m-hafnium oxide, lanthanum–zirconium complex (La(Hf)–Zr(Hf)), charge +2, spin 3/2, about C1 symmetry, nucleus: Hf with 7 O at 2.00 to 2.30 Å, 7.45 Å from the atom with the most spin by HSE06 hybrid DFT -> Voronoi atomic spin population ρ -0.013 electrons, Ns↑ − Ns↓ in the atom's PAW sphere -0.001 electrons, Nd↑ − Nd↓ in the atom's PAW sphere -0.013 electrons
HfZrO4 (HZO) (Pc, No. 7), fluorine–gallium complex (F(O)–Ga(Hf)), polar orthorhombic phase, Hf and Zr in alternate (001) planes, charge -1, spin 1/2, on the O site with 2 Hf and 1 Zr at a mean 2.11 Å, about C1 symmetry, nucleus: O with 1 Ga at 1.97 Å, 1 Hf at 2.09 Å and 1 Zr at 2.10 Å, 1.97 Å from the atom with the most spin by r²SCAN on HSE06 geometries (remark: this charge is never the stable one) -> ¹⁷O NQCC -2.67 MHz, Voronoi atomic spin population ρ 0.081 electrons
reaction Ti(CH3)2Cp2* → Ti(cyclo[CCHCHCHCH])(CH3)2(Cp)* + H* on Si-terminated C54-TiSi2(111) precovered with 7.7 CH3 per nm², in-plane cell area 1.82 nm² by rev-vdW-DF2 (remark: the surface itself rearranges) -> C-H bond length in the transition state (breaking bond) 1.62 angstrom, ν‡ (magnitude of the imaginary frequency, fixed slab) 1421 1/cm, net Bader charge of the adsorbate at the transition state -0.62 e, ΔZPE‡ (forward) -0.18 eV
α-cristobalite SiO2(101) surface with 4.9 single silanol groups per nm², band of the Si-O stretch of OH bonded to Si (mixed with the bend of OH bonded to Si; motion of the slab's own bonds; the lower in wavenumber of 2 such; 2 modes per cell) at the reacting site after the step O-Ru(C5H5)* + H2O + H2O → O-Ru(OH)* + CpH + H2O (earlier: RuCp2 binds at O-H and loses Cp as CpH), in-plane cell area of 1.6 nm² by DFT (PBEsol) (remark: the product may have lower forms) -> d_avg of the bonds involved in the stretching mode 1.645 angstrom